DFT results

Neutral B at an interstitial site in Pd1 Rh2 (P-3m1) (27-atom supercell) was studied in mBEEF, where its density of states within about 0.4 eV of the Fermi level equals 1.356 states/eV per atom. Neutral Te on the Ti site in Hf2 Te6 Ti1 (R-3) (36-atom supercell) was studied in rVV10, where its density of states within about 0.4 eV of the Fermi level equals 0.413 states/eV per atom. C at the O position in corundum-type Ti2O3 (R-3c) (1 in every 24 substituted) was studied in HISS (remark: doubtful: the cell isn't fully relaxed), where its density of states within about 0.4 eV of the Fermi level equals 0.005 states/eV per atom. Within DFT (PBEsol), PdBiTe (P213) is found to have a density of states within about 0.4 eV of the Fermi level of 0.435 states/eV per atom. C3 Ti5 V1 (Cmmm) was studied in vdW-DF2, where its density of states within about 0.4 eV of the Fermi level equals 0.726 states/eV per atom. BaPd3Ga4 (P4/mmm) was studied in WC, where its density of states within about 0.4 eV of the Fermi level equals 0.461 states/eV per atom. Pt at the Ir position in Fe3 Ir1 (R-3m) (1 in every 8 substituted) was studied in r2SCAN meta-GGA, where its density of states within about 0.4 eV of the Fermi level equals 0.485 states/eV per atom, its spin polarisation near the Fermi level equals -29.98 %, its net spin moment of the cell equals 75.98 μB and its largest spin moment on one atom equals 3.034 μB. Within DFT (PBEsol), Ni at the Fe position in Cu1 Fe2 Hf3 (P4/mmm) (1 in every 8 substituted) is found to have a density of states within about 0.4 eV of the Fermi level of 0.756 states/eV per atom and a spin polarisation near the Fermi level of 3.16 %.